Simulation summary

| crystal | symmetry | theory | energy of formation [eV per atom] |
|---|---|---|---|
| GePb3 | Pmmn, orthorhombic | r²SCAN | 0.21 |